r2SCAN+U+rVV10 gives Yb2Cu3(TeO3)4Cl4 [No. 2] a mass density of 5.91 g/cm^3 and a formation energy E_f calculated with spin–orbit coupling (SOC) of -1.599 eV atom⁻¹.
r2SCAN meta-GGA predicts that SrCa2GaO [No. 123] has a n(Ga 4s) per atom summed over filled states of 1.6, a DOS-weighted average of E − EF over occupied Ga 4s states of -5.52 eV, a n(Ga 4p) per atom summed over filled states of 3.5, a DOS-weighted average of E − EF over occupied Ga 4p states of -0.83 eV, a n(O 2p) per atom summed over filled states of 5.4 and a DOS-weighted average of E − EF over occupied O 2p states of -4.54 eV.
r2SCAN meta-GGA gives Mg2Pd3Al [No. 65] a bulk elastic modulus of 118 GPa.
r2SCAN meta-GGA gives V8CN2 [C2/m] a V 3d PDOS at EF (states/eV/V atom) of 0.78, a C 2p PDOS at EF (states/eV/C atom) of 0.058 and a N 2p PDOS at EF (states/eV/N atom) of 0.072.
r2SCAN meta-GGA gives Ca2V2O7 [No. 2] an energy offset between the first and second valence bands of 0.07 eV.
r2SCAN meta-GGA gives V14Al [P42/mnm] a Vzz at the Al nucleus of 1.01 ×10²¹ V/m², a ηQ(Al) of 0.26, an Al quadrupolar coupling magnitude of 3.57 MHz and a max. NQR freq. (Al) of 1.06 MHz.
r2SCAN meta-GGA predicts that ScPd2In3 [Pmc21] has a σ_abs/V for a small spherical nanoparticle in water at λ = 400–700 nm of 14 μm²/μm³ and a σ_abs/V for a small spherical nanoparticle in water at λ = 700–1350 nm of 3.5 μm²/μm³.
r2SCAN+U+rVV10 predicts that Tl2BaMoBr8 [No. 10] has a total magnetic moment per atom of 0.17 μB per atom.